Simulation summary

Q: What does r²SCAN+rVV10 give for the I-42d silver gallium telluride (101)/I-42d silver aluminum telluride (101) heterointerface, fit 2 (remark: not checked against measurements)?
A: The valence band offset of the film with respect to the substrate is 0.23 eV and the conduction band offset of the film with respect to the substrate is -0.73 eV.

Task: estimate the r²SCAN+rVV10 with HSE06 band edges result for the P2_1/m PbTi3O7(101)/P6_3/m lanthanum bromide (10-10) heterointerface.
Answer: valence band offset of the film with respect to the substrate -0.49 eV and conduction band offset of the film with respect to the substrate -1.61 eV

Q: What does r²SCAN+rVV10 with HSE06 band edges give for the I-42d silver aluminum sulfide (110)/Cmcm indium(I) bromide (111) heterointerface?
A: The valence band offset of the film with respect to the substrate is -1.25 eV and the conduction band offset of the film with respect to the substrate is 0.63 eV.

Task: estimate the r²SCAN+rVV10 with HSE06 band edges result for the F-43m aluminum antimonide (110)/R-3m cadmium cyanamide (01-12) heterointerface.
Answer: valence band offset of the film with respect to the substrate 0.94 eV and conduction band offset of the film with respect to the substrate -1.10 eV

Task: estimate the r²SCAN+rVV10 with HSE06 band edges result for the R-3m bismuth selenide (0001)/R-3m MgB9N(10-11) heterointerface.
Answer: valence band offset of the film with respect to the substrate 0.00 eV

Q: What does r²SCAN+rVV10 with HSE06 band edges give for the P6_3mc indium nitride (11-20)/F-43m copper(I) bromide (110) heterointerface?
A: The valence band offset of the film with respect to the substrate is -0.53 eV and the conduction band offset of the film with respect to the substrate is -2.04 eV.

Task: estimate the r²SCAN+rVV10 with dielectric-dependent hybrid r²SCAN band edges result for the F-43m copper(I) bromide (110)/P-4m2 AlInP2(100) [zincblende (110)] heterointerface, fit 3 (remark: this method missed its lab check).
Answer: valence band offset of the film with respect to the substrate -0.70 eV and conduction band offset of the film with respect to the substrate -0.40 eV

Task: estimate the r²SCAN+rVV10 with HSE06 band edges result for the Pnna bismuth tantalate (010)/Pnnm ruthenium diphosphide (010) heterointerface.
Answer: valence band offset of the film with respect to the substrate -0.99 eV and conduction band offset of the film with respect to the substrate 2.18 eV

Task: estimate the r²SCAN+rVV10 with HSE06 band edges result for the F-43m indium phosphide (110)/F-43m copper(I) bromide (110) heterointerface (remark: not checked against measurements).
Answer: valence band offset of the film with respect to the substrate 0.22 eV and conduction band offset of the film with respect to the substrate -0.59 eV

Task: estimate the r²SCAN+rVV10 with HSE06 band edges result for the F-43m boron arsenide (111)B/P3_121 barium zincate (10-10) heterointerface.
Answer: valence band offset of the film with respect to the substrate 3.21 eV and conduction band offset of the film with respect to the substrate 0.99 eV

Task: estimate the r²SCAN+rVV10 with HSE06 band edges result for the Cmcm thallium iodide (001)/P2_1/m vanadium pentoxide (001) heterointerface.
Answer: valence band offset of the film with respect to the substrate 2.71 eV

Q: What does r²SCAN+rVV10 with HSE06 band edges give for the F-43m ThNiSn(110)/F-43m ScAuSn(110) heterointerface?
A: The valence band offset of the film with respect to the substrate is -0.58 eV and the conduction band offset of the film with respect to the substrate is -0.50 eV.

Q: What does HSE give for the I-42d copper gallium telluride (110)/F-43m indium arsenide (110) heterointerface?
A: The valence band offset of the film with respect to the substrate is 0.31 eV.

Q: What does HSE give for the P-4m2 Ga2AsP(112) [zincblende (110)]/Fd-3m germanium(110) heterointerface, fit 2 (remark: not checked against measurements)?
A: The valence band offset of the film with respect to the substrate is -0.77 eV and the conduction band offset of the film with respect to the substrate is 0.28 eV.

Q: What does r²SCAN+rVV10 with HSE06 band edges give for the P6_3mc aluminum nitride (10-10)/P6_322 barium aluminate (0001) heterointerface?
A: The valence band offset of the film with respect to the substrate is 1.03 eV and the conduction band offset of the film with respect to the substrate is 1.04 eV.

Task: estimate the r²SCAN+rVV10 with HSE06 band edges result for Fm-3m BaS(100) on P-1 HfZrO4(001) [baddeleyite (001)].
Answer: valence band offset of the film with respect to the substrate 1.70 eV and conduction band offset of the film with respect to the substrate -0.61 eV